First-principles data

compound; space group; functional; remark; total magnetic moment per atom [μ_B/atom]
ZrTi3N4; Pm-3m; r2SCAN meta-GGA; -; 0.00
TiIrF5; C2/m; r²SCAN+U+rVV10; the magnetic order is undecided; 0.07
Sc2BeC2; I4/mmm; r2SCAN meta-GGA; -; 0.00
Mn7Rh8Sb; Pm-3m; r²SCAN+rVV10; -; 1.94
Mn2Co4RhGa8; P4/mmm; r2SCAN meta-GGA; -; 0.27
Sr4Ni2O7; Cmce; r²SCAN+U; the magnetic order is undecided; 0.15
Zn3Be2O5; P3; r2SCAN meta-GGA; -; 0.00
MgFe4P2; Pnnm; r2SCAN meta-GGA; -; 0.00
GeNb2O7; C2/c; r²SCAN+rVV10; -; 0.00
MnCo2Ir; P4mm; r2SCAN meta-GGA; -; 1.02
MoBe3; Pm-3m; r2SCAN meta-GGA; -; 0.00
Na2TcPb; R3m; r2SCAN meta-GGA; -; 0.00
PtIr2O6; Pmn2_1; r2SCAN meta-GGA; the magnetic order is undecided; 0.01
MgIn2S4; P2/m; r²SCAN+rVV10; -; 0.00
SrZn3O4; P2_1; r2SCAN meta-GGA; -; 0.00
La2FeVO6; P-1; r²SCAN+U; the magnetic order is undecided; 0.00
TaNbOs8; Amm2; r2SCAN meta-GGA; -; 0.00
ScMoO4; Pbcn; r²SCAN+U; -; 0.00
Ca2Ag2SiO5; P2_1/m; r2SCAN meta-GGA; -; 0.00
KSrMnRuO6; F-43m; r2SCAN meta-GGA; -; 0.01
ThFe10Ge2; Immm; r2SCAN meta-GGA; -; 1.89
Fe3RhO6; Ia-3; r²SCAN+U; -; 0.00
RbK3Na2Al2H12; Pn-3m; r2SCAN meta-GGA; -; 0.00
Li2MnAlH6; Fm-3m; r2SCAN meta-GGA; -; 0.00
K4BN2Cl; P2_1/c; r2SCAN meta-GGA; -; 0.00
YTiN2; C2/m; r2SCAN meta-GGA; -; 0.00
VMoC; Pca2_1; r2SCAN meta-GGA; -; 0.00
NO2; R-3; rev-vdW-DF2; -; 0.00
ZnAu3GaSe4; P2/m; r²SCAN+rVV10; -; 0.00
KNaTi2Te4; P-3m1; r2SCAN meta-GGA; the magnetic order is undecided; 0.25
NdCoSi; I41md; r2SCAN meta-GGA; 4f moments left out; 0.00
MnCo4InAl2; I4/mmm; r2SCAN meta-GGA; the magnetic order is undecided; 0.00